{"compound": "the first transition state in the aqueous cleavage of the Si-O bond of Si(CH3)2-O in the ring Si(CH3)2O(SiH2O) (a cluster model of a low-k organosilicate) by acid hydrolysis with H3O⁺", "system": "3 further explicit waters, etchant at 1 mol/L, associative path; at this point: Si-O forms", "method": "ωB97M-V/SMD//B3LYP-D4", "Wiberg bond order (WBO) of the silicon–oxygen bond to the leaving group": 0.64, "partial charge on the central Si from IAO population analysis [e]": 1.69, "q_IAO(leaving O) [e]": -0.97, "WBI(Si–O, forming)": 0.08}